According to PBE, Mg2TlInH6 in P4/mmm, tetragonal (+1.2% biaxial strain in the (100) plane) has a theoretical bandgap energy of 0.19 eV.
According to HSE06@PBE, ordered ZnS0.5Se0.25Te0.25 in P3m1, trigonal has a theoretical minimum direct band gap of 1.272 eV.
According to PBE, Cr3MnSe4 in P2/m (+3.6% uniaxial strain along [100], other dimensions held) has a net spin moment of 0.10 μ_B/atom.
At the rev-vdW-DF2 level, SnPtTe4 in P2/m, monoclinic (-2% biaxial strain in the (010) plane) shows a maximum distance from Sn to its first-shell neighbors of 3.006 Å and an out-of-plane strain normal to (010) of 1.341 %.